According to r2SCAN+rVV10, the orthorhombic LaScO3 (100)/cubic FeCo (110) interface (remark: this method missed its lab check) has a bulk static εzz of the film material (z along the film normal) of 28.2 and a surface-normal component of the film material's bulk electronic dielectric tensor of 4.65.
At the r2SCAN+rVV10 level, the cubic SrF2 (110)/cubic Pt (110) interface (remark: this method missed its lab check) shows a bulk static εzz of the film material (z along the film normal) of 6.49 and a surface-normal component of the film material's bulk electronic dielectric tensor of 2.18.
According to r2SCAN+rVV10, the monoclinic Al2O3 (100)/cubic Ag (100) interface (remark: this method missed its lab check) has a bulk static εzz of the film material (z along the film normal) of 8.03 and a surface-normal component of the film material's bulk electronic dielectric tensor of 3.01.
At the r2SCAN+rVV10 level, the orthorhombic YScO3 (001)/cubic Au (110) interface (remark: this method missed its lab check) shows a bulk static εzz of the film material (z along the film normal) of 23.9 and a surface-normal component of the film material's bulk electronic dielectric tensor of 4.44.
At the r2SCAN+rVV10 level, the TiO2 (100) [P42/mnm]/hexagonal WC (10-10) interface (remark: this method missed its lab check) shows a bulk static εzz of the film material (z along the film normal) of 311 and a surface-normal component of the film material's bulk electronic dielectric tensor of 6.61.
According to r2SCAN+rVV10, P4/nmm LaOF(101) on monolayer InSe (remark: this method missed its lab check) has a bulk static εzz of the film material (z along the film normal) of 13.5 and a surface-normal component of the film material's bulk electronic dielectric tensor of 3.42.
At the r2SCAN+rVV10 level, the cubic SrF2 (111)/cubic Fe (111) interface (remark: this method missed its lab check) shows a bulk static εzz of the film material (z along the film normal) of 6.49 and a surface-normal component of the film material's bulk electronic dielectric tensor of 2.18.
According to r2SCAN+rVV10, the HfO2 (210) [Pca21]/hexagonal WN (0001) interface (remark: this method missed its lab check) has a bulk static εzz of the film material (z along the film normal) of 19.4 and a surface-normal component of the film material's bulk electronic dielectric tensor of 4.71.
At the r2SCAN+rVV10 level, the tetragonal ZrO2 (001)/cubic Nb (100) interface (remark: this method missed its lab check) shows a bulk static εzz of the film material (z along the film normal) of 18.1 and a surface-normal component of the film material's bulk electronic dielectric tensor of 4.73.
At the r2SCAN+rVV10 level, the monoclinic ZrO2 (110)/cubic Au (100) interface (remark: this method missed its lab check) shows a bulk static εzz of the film material (z along the film normal) of 21.6 and a surface-normal component of the film material's bulk electronic dielectric tensor of 5.01.
At the r2SCAN+rVV10 level, Pm-3m LaAlO3(110), distorted by relaxation, on Im-3m W(110) (remark: this method missed its lab check) shows a bulk static εzz of the film material (z along the film normal) of 29.5 and a surface-normal component of the film material's bulk electronic dielectric tensor of 4.48.
According to r2SCAN+rVV10, P41212 SiO2(001) on Im-3m W(100) (remark: this method missed its lab check) has a bulk static εzz of the film material (z along the film normal) of 3.85 and a surface-normal component of the film material's bulk electronic dielectric tensor of 2.24.
At the r2SCAN+rVV10 level, the rhombohedral AlF3 (11-20)/cubic NiAl (110) interface (remark: this method missed its lab check) shows a bulk static εzz of the film material (z along the film normal) of 4.74 and a surface-normal component of the film material's bulk electronic dielectric tensor of 1.98.
According to r2SCAN+rVV10, the tetragonal LaOBr (001)/cubic TiC (100) interface (remark: this method missed its lab check) has a bulk static εzz of the film material (z along the film normal) of 11.1 and a surface-normal component of the film material's bulk electronic dielectric tensor of 4.27.
According to r2SCAN+rVV10, the tetragonal ZrO2 (101)/1L SnS2 interface (remark: this method missed its lab check) has a bulk static εzz of the film material (z along the film normal) of 49.9 and a surface-normal component of the film material's bulk electronic dielectric tensor of 5.11.
According to r2SCAN+rVV10, the cubic BaF2 (111)/cubic Al (111) interface (remark: this method missed its lab check) has a bulk static εzz of the film material (z along the film normal) of 7.33 and a surface-normal component of the film material's bulk electronic dielectric tensor of 2.30.
According to r2SCAN+rVV10, the SiO2 (001) [P41212]/cubic Nb (100) interface (remark: this method missed its lab check) has a bulk static εzz of the film material (z along the film normal) of 3.85 and a surface-normal component of the film material's bulk electronic dielectric tensor of 2.24.
According to r2SCAN+rVV10, P-3m1 La2O3(0001) on I41/amd Mo2N(101) (remark: this method missed its lab check) has a bulk static εzz of the film material (z along the film normal) of 24.9 and a surface-normal component of the film material's bulk electronic dielectric tensor of 4.42.
At the r2SCAN+rVV10 level, the cubic LaAlO3 (110)/cubic Ta (110) interface (remark: this method missed its lab check) shows a bulk static εzz of the film material (z along the film normal) of 29.5 and a surface-normal component of the film material's bulk electronic dielectric tensor of 4.48.
At the r2SCAN+rVV10 level, P42/nmc HfO2(001), distorted by relaxation, on Fm-3m TaN(100) (remark: this method missed its lab check) shows a bulk static εzz of the film material (z along the film normal) of 16.9 and a surface-normal component of the film material's bulk electronic dielectric tensor of 4.48.
At the r2SCAN+rVV10 level, the tetragonal MgF2 (100)/1L MoS2 interface (remark: this method missed its lab check) shows a bulk static εzz of the film material (z along the film normal) of 5.29 and a surface-normal component of the film material's bulk electronic dielectric tensor of 1.96.
According to r2SCAN+rVV10, the cubic BaF2 (111)/hexagonal WC (10-11) interface (remark: this method missed its lab check) has a bulk static εzz of the film material (z along the film normal) of 7.33 and a surface-normal component of the film material's bulk electronic dielectric tensor of 2.30.
At the r2SCAN+rVV10 level, the orthorhombic LaLuO3 (100)/cubic FeCo (110) interface (remark: this method missed its lab check) shows a bulk static εzz of the film material (z along the film normal) of 25.0 and a surface-normal component of the film material's bulk electronic dielectric tensor of 4.44.
At the r2SCAN+rVV10 level, the orthorhombic AlGaN2 (010)/cubic TiN (100) interface (remark: this method missed its lab check) shows a bulk static εzz of the film material (z along the film normal) of 8.62 and a surface-normal component of the film material's bulk electronic dielectric tensor of 4.74.